Calculated properties

Q: What does DFT-PBEsol give for the Σ17 (223)[1-10] symmetric tilt grain boundary in bcc Nb (remark: not checked against measurements)?
A: The work of separation is 4.34 J m⁻².

Q: What does DFT (r2SCAN) give for the Σ21 (4-21)[11-2] symmetric tilt grain boundary in fluorite CoSi2 (remark: not checked against measurements; may include another fault beside the boundary; a lower structure may exist; may depend on the cell's size)?
A: The work of separation is 3.19 J m⁻².

Task: estimate the DFT (r2SCAN) result for the Σ9 (110)/(-7-78)[1-10] asymmetric tilt grain boundary in bcc W (remark: not checked against measurements).
Answer: work of separation 4.53 J m⁻²

Q: What does DFT-PBEsol give for the junction with 3.4 F atoms per nm² sandwiched between (001)-oriented C54 TiSi2 electrodes (layers listed bottom to top, close-packed rows aligned, a < b < c setting) (remark: the same calculation in r2SCAN missed its lab check; an idealized interface; the parted faces rebuild)?
A: The W_sep at the weakest cut is 2.39 J m⁻².

Q: What does hybrid DFT (HSE06) give for the Σ25 (430)[001] symmetric tilt grain boundary in diamond-cubic C (remark: not checked against measurements)?
A: The work of separation is 8.30 J m⁻².

Task: estimate the DFT (r2SCAN) result for the bcc Mo(001)/O/bcc Mo(001) junction with 15.1 O atoms per nm² (stack order bottom → top, close-packed rows ∥) (remark: this method missed its lab check; an idealized interface; it has moments that may be an artifact; a lower structure may exist).
Answer: W_sep at the weakest cut 2.54 J m⁻²

Task: estimate the DFT (r2SCAN) result for the Σ75 (7-51)[11-2] symmetric tilt grain boundary in fluorite NiSi2 (remark: not checked against measurements; a lower structure may exist; the cut leaves faces that lie above the crystal's plain ones; may depend on the cell's size).
Answer: work of separation 1.79 J m⁻²

Q: What does RPBE give for the Σ51 [1-10](551) symmetrical tilt grain boundary in face-centered cubic copper (remark: not checked against measurements)?
A: The work of separation is 1.99 J m⁻².

Q: What does DFT (r2SCAN) give for the Σ99 (557)[1-10] symmetric tilt grain boundary in diamond-cubic Ge (remark: not checked against measurements; a lower structure may exist; may not be converged; may depend on the cell's size)?
A: The work of separation is 2.00 J m⁻².

Q: What does DFT (r2SCAN) give for the Σ65 (740)[001] symmetric tilt grain boundary in fcc Rh (remark: not checked against measurements)?
A: The work of separation is 3.95 J m⁻².

Task: estimate the RPBE result for the asymmetric Σ3 [1-10] tilt boundary with (44-5) and (-2-27) boundary planes in RhAl with the CsCl structure (remark: not checked against measurements).
Answer: work of separation 3.16 J m⁻²

Q: What does DFT (r2SCAN) give for the Σ3 asymmetric tilt GB in fcc Ir, (7 7 -11) plane of one grain facing (-5 -5 13) of the other, tilt axis [1-10] (remark: not checked against measurements)?
A: The work of separation is 4.73 J m⁻².

Q: What does DFT-PBEsol give for hcp Ti (22-41)[1-100] symmetric tilt grain boundary (remark: not checked against measurements; the work of separation may be too high; may not be converged; may depend on the cell's size)?
A: The work of separation is 3.79 J m⁻².

Q: What does RPBE give for the Al-terminated θ-CuAl2(110)/Al2-terminated θ-CuAl2(110) interface with 3.3 × 10¹⁴ F atoms/cm² (stack order bottom → top, close-packed rows ∥) (remark: the same calculation in r2SCAN missed its lab check; an idealized interface)?
A: The W_sep at the weakest cut is 1.18 J m⁻².

Q: What does DFT (r2SCAN) give for the Σ = 33 (225) STGB (misorientation axis [1-10]) in bcc tantalum (remark: not checked against measurements; may depend on the cell's size)?
A: The work of separation is 4.86 J m⁻².

Q: What does DFT-PBEsol give for the (101)[010] symmetric tilt GB in C11b-structured MoSi2 (remark: not checked against measurements; the cut leaves faces that lie above the crystal's plain ones)?
A: The work of separation is 5.23 J m⁻².